DFT results

CoCl<sub>2</sub>(10-14) slab, ligand transfer Cl* + Al(CH3)3 → CH3* + AlCl(CH3)2, which hands CH3 to a top Co atom (originally bonded to 5 Cl), lateral cell area of 1.49 nm² | r2SCAN+rVV10 | Bader charge of the reacting Cl atom in the activated complex: -0.78 e | Bader charge of the reacting Al atom in the activated complex: 2.35 e | Bader charge of the reacting C atom in the activated complex: -0.33 e